| crystal | symmetry | system | method | remark | ordinary RH at 295 K (H ∥ a, low-field limit, negative if electron-like) [×10⁻¹⁰ m³/C] | ordinary Hall coefficient R0 in the low-field limit (T = 295 K, H ∥ c, negative for electrons) [×10⁻¹⁰ m³/C] | 295 K ordinary Hall coeff. (low field, avg. over directions, − for electrons, + for holes) [×10⁻¹⁰ m³/C] |
|---|---|---|---|---|---|---|---|
| La2IrIn8 intermetallic | #123 | r²SCAN geometry | r2SCAN + Boltzmann transport with a constant mean free path | this method missed its lab check; so anisotropic that a polycrystal's value can lie far from the mean | -2.75 | -4.62 | -3.37 |